## Mo2CrPtN in P4/mmm
TPSS results
density of states within about 0.2 eV of the Fermi level: 0.752 states/eV per atom
spin polarisation near the Fermi level: -3.90 %
largest spin moment on one atom: 1.609 μB